Within r2SCAN, YScN₂ (yttrium scandium nitride) in Fd3̄m is found to have a shear modulus G of 140 GPa and a Young's modulus of elasticity of 336 GPa.
Within r2SCAN, TlAgMgHgS₄ in I4̄ is found to have a shear modulus G of 15 GPa and a Young's modulus of elasticity of 42 GPa.